First-principles data

When He migration by the interstitial mechanism in CoSi (P213) (at the highest saddle for diffusion in three dimensions, He next to 1 Co and 1 Si) is calculated with DFT-r2SCAN, the net Bader charge of helium is -0.17 e and the Bader atomic volume of helium is 3.5 Å3. When one helium atom captured by a single vacancy in Ti (P63/mmc) (He in 3-fold Ti coordination) is calculated with DFT-r2SCAN, the net Bader charge of helium is -0.13 e and the Bader atomic volume of helium is 6.1 Å3. We ran DFT-r2SCAN on an extra He atom in amorphous TiN (in one cell, at the most stable site, with nearby atoms N 2.33, N 2.43, Ti 2.43, N 2.47, Ti 2.87, Ti 2.88, Ti 2.89, Ti 3.05 Å away) (remark: a learned potential made the glass) and found that its Bader effective charge of He is -0.06 e, its estimated helium partial volume v_He is 2.2 Å3 and its maximum atomic displacement in the host (occurring for N) is 0.06 Å. When one He atom in vitreous As2Se3 (solute at rest in its lowest-energy site in one amorphous cell, centred 3.27 Å from the nearest atom of the solute-free host, minimum solute–host separation r(He–Se) = 3.38 Å) is calculated with r2SCAN+rVV10 (remark: a learned potential made the glass), the helium partial charge from Bader analysis is -0.02 e, the maximum atomic displacement of the glass is 0.13 Å and the strain energy of the glass network is 0.00 eV.